When Pb_Sn (site 6 of 6) in Sn3Cu2Au in No. 8 (16.7% Pb-doped) is calculated with r2SCAN meta-GGA, the near-Fermi-level density of states (DOS, window half-width ≈ 0.4 eV) is 0.344 states/eV per atom.
We ran DFT (PBEsol) on Cu_Cr in CrMo3N4 in No. 187 (1/4 substitution) and found that its cell length a is 2.808 Å, its lattice constant c is 11.05 Å, its ⟨dNN⟩ (dopant site, 6-fold coordination) is 2.127 Å and its volume change per atom is 1.079 %.
When HfSe2 (P-3m1) is measured, the band gap is 1.13 eV (n-type). When a 2D form of 1T-HfSe2 in No. 164 (2 layers thick) is calculated with DFT-LDA, the computed bandgap energy is 0.22 eV.
When TlBiSeTe in R3m is calculated with DFT (PBEsol), the cell length a is 4.364 Å, the lattice constant c is 22.57 Å, the theoretical density is 8.296 g/cc, the mean nearest-neighbor separation is 3.053 Å and the shortest interatomic distance is 2.994 Å.
We ran r2SCAN meta-GGA on a neutral Si-on-Ti antisite in C49 TiSi2 in Cmcm (30-atom cell, Si-rich) and found that its E_f is 3.31 eV.
When a 2D form of SnSSe in No. 156 (3 layers thick) is calculated with HSEsol (remark: doubtful), the ionization energy is 6.82 eV.
As measured, AgCl (Fm-3m) has an electron affinity of 3 eV. When the B1 AgCl(0 0 1) surface (5.4-Å-thick slab) is calculated with HSE03, the electron affinity is 3.91 eV.
When the AlGaSb2(0 1 0) surface in No. 8 (11.0-Å-thick slab) is calculated with DFT-LDA, the electron affinity is 4.15 eV.
When the (001) surface of anatase HfO2 in I41/amd (5.2 Å film) is calculated with HSE06@PBE, the ionization energy is 7.09 eV.
When neutral H_i in lithium niobite (NbLiO2) (32-atom simulation cell, +1% equibiaxial strain parallel to (0001)) is calculated with DFT (PBE), the computed width of the largest electronic gap close to EF is 0.825 eV and the computed energy gap between occupied and unoccupied states is 0.000 eV.
We ran DFT (PBEsol) on the NaKTe(0 0 1) surface in No. 62 (18.8-Å-thick slab) (remark: doubtful: it includes the strain energy of another functional's geometry) and found that its γ_surf is 0.29 J m-2.
When the (010) surface of monoclinic ZrO2 in P21/c (10.4 Å film) is calculated with DFT (PBEsol), the mean nearest-neighbor separation is 2.035 Å, the separation of the film's two opposite outermost atomic planes is 9.434 Å and the shortest interatomic distance is 1.920 Å.
When CoIn2Na3O6 in No. 12 is calculated with DFT (PBEsol), the cell length a is 5.433 Å, the b lattice parameter is 9.404 Å, the lattice constant c is 5.672 Å and the β angle of the conventional unit cell is 108.6 degrees.
When the ZnAgScPr(1 1 0) surface in No. 99 (4.7-Å-thick slab) is calculated with DFT (PBEsol), the mean nearest-neighbor separation is 2.765 Å, the separation of the film's two opposite outermost atomic planes is 2.407 Å and the shortest interatomic distance is 2.695 Å.
When Mo2W in No. 12 is calculated with DFT (PBEsol), the near-Fermi-level density of states (DOS, window half-width ≈ 0.2 eV) is 0.541 states/eV per atom.
We ran MACE-MPA-0 (machine-learned potential) on TiSnBa2O6 in No. 123 and found that its ΔEf is -2.77 eV/atom.
We ran DFT (PBEsol) on a neutral N vacancy (site 3 of 4) in GeSi2N4 in P21/m (28-atom cell) (remark: doubtful) and found that its total spin magnetic moment of the cell is 0.500 μB and its maximum local spin moment is 0.074 μB.
When the LiNbO3-type MgSiO3(11-20) surface (4.8-Å-thick slab) is calculated with r²SCAN+rVV10, the electron affinity is 2.57 eV.
We ran DFT-LDA on PbFeRu2 in No. 225 (remark: doubtful) and found that its near-Fermi-level density of states (DOS, window half-width ≈ 0.2 eV) is 0.891 states/eV per atom and its degree of spin polarisation around EF is 22.92 %.
When Zr substituting for Ti in HfTiSi2 in Pmc21 (25% Zr) is calculated with DFT (PBE), the near-Fermi-level density of states (DOS, window half-width ≈ 0.4 eV) is 0.355 states/eV per atom.
When the CuNd2O4(1 0 0) surface in No. 139 (3.9-Å-thick slab) is calculated with r2SCAN meta-GGA, the near-Fermi-level density of states (DOS, window half-width ≈ 0.2 eV) is 0.553 states/eV per atom, the degree of spin polarisation around EF is 72.33 % and the maximum local spin moment is 2.575 μB.
We ran DFT (PBE) on the γ-CuTi-type AgTi(1 0 0) surface (10.2-Å-thick slab) and found that its near-Fermi-level density of states (DOS, window half-width ≈ 0.2 eV) is 0.825 states/eV per atom.
When Cu3AsSe4 in No. 42 is calculated with DFT (PBE), the near-Fermi-level density of states (DOS, window half-width ≈ 0.4 eV) is 0.509 states/eV per atom.
When the RbK2Cl3(1 1 0) surface in No. 139 (9.5-Å-thick slab) is calculated with DFT (PBEsol), the mean nearest-neighbor separation is 3.123 Å, the separation of the film's two opposite outermost atomic planes is 6.520 Å and the shortest interatomic distance is 3.083 Å.